Computed values

Formula, Space group, Functional, Remark, Energy of mixing from Sc3InN and La3InN in the Pm-3m structure [meV/atom]
La5ScIn2N2 (lanthanum scandium indium nitride), I4/mmm, r2SCAN, doubtful: the cell and its end members may not have kept one structure, 42.93
La2ScInN (lanthanum scandium indium nitride), P4/mmm, HSE06, doubtful: the cell and its end members may not have kept one structure, 86.61